Computed values

CsRbSbF5 (Amm2), -1.6% biaxial strain in the (100) plane
functional: DSH
calculated lowest direct bandgap: 8.604 eV

Mg2Sc2Pd (I4/mmm)
functional: DFT (r2SCAN)
lattice parameter a: 3.325 Å
lattice constant c: 19.18 Å
calculated density: 3.835 g/cc
mean nearest-neighbour distance: 2.932 Å

TaMo6 (R-3m), biaxial ε∥ = +2%, (0001) plane
functional: EAM (force field)
mean atomic volume: 16.3 Å^3/atom

Mg2VI6 (P-31m)
functional: HSE06+D3
highest spin moment of any atom: 2.673 μB

InAlGa2TeSe3 (Cm), +1.6% biaxial strain in the (100) plane
functional: rVV10
lowest zone-center optical phonon frequency (negative if imaginary): 44.46 cm-1

B19 TiAu martensite, biaxial ε∥ = -1%, (100) plane
functional: DFT (r2SCAN)
lowest zone-center optical phonon frequency (negative if imaginary): 75.73 cm-1

Sn4S2SeTe (Cm)
functional: PET-OMAD-S (machine-learned potential)
remark: without LO-TO splitting
highest Γ-point phonon frequency: 185 cm-1

2H-tin disulfide, biaxial ε∥ = +0.8%, (10-10) plane
functional: HSE06+D3
lowest zone-center optical phonon frequency (negative if imaginary): 203.6 cm-1

monoclinic gallium oxide, biaxial ε∥ = -2.4%, (100) plane
functional: DFT-PBEsol
lowest zone-center optical phonon frequency (negative if imaginary): 99.08 cm-1
orientationally averaged electronic relative permittivity εr,∞: 4.122
n_avg (long-wavelength limit, mean over directions): 2.030
observed: unstrained Ga2O3 (C2/m): refractive index 1.93; unstrained Ga2O3 (β, C2/m): electronic permittivity 3.53

In2GaBBi2Sb2 (Pmm2)
functional: DFT (r2SCAN)
mean atomic volume: 30.4 Å^3/atom

Ba2GeTe5 (Cm)
functional: PET-OMat-S (machine-learned potential)
bulk modulus K: 20 GPa

CaCuTeF (P4/nmm), +1.5% biaxial strain in the (001) plane, other dimensions held
functional: hybrid DFT (HSE06)
calculated electronic band gap: 2.50 eV

NaLiRaSnSe4 (I-4)
functional: DFT-PBEsol
formation energy: -1.13 eV per atom

In4GaP4Sb (Imm2), at 4.5 GPa
functional: evGW0@r2SCAN
calculated electronic band gap: 1.18 eV

CuPdSn8 (C222)
functional: DFT (r2SCAN)
formation energy: -0.01 eV per atom

ZnIn3PTe4 (P1)
functional: DFT-PBEsol
average electron effective mass: 0.07 m_e